First-principles data

Formula, Case, Method, Remark, Fermi-referenced Co 2p3/2 XPS binding energy calibrated to a single measured peak [eV]
adsorbate-free Co (0001) facet, "surface Co atom (bonded to H and 9 Co; level with the adsorbate-free surface's top heavy atom; one of 2 alike) beside reacted B2H6 (split into B2H5 (on Co) and H (on Co)), coverage 1.19 per nm²", PBEsol ΔSCF on r2SCAN+rVV10 geometries, "its lab check passed, but had no case like this; its calibration, in a metal, may not carry over; other products may be lower; about the mean of a spin-split line", 778.20
"CoSi2(111) without adsorbates, its outer trilayer consisting of one Co plane between two Si planes", "surface Co atom (bonded to 7 Si, and to Ti of the adsorbate; 0.6 Å below the adsorbate-free surface's top heavy atom) beside intact adsorbed Ti(NMe2)4, coverage 0.91 per nm²", RPBE ΔSCF on r2SCAN+rVV10 geometries, "its lab check passed, but had no case like this; its calibration, in a metal, may not carry over", 778.41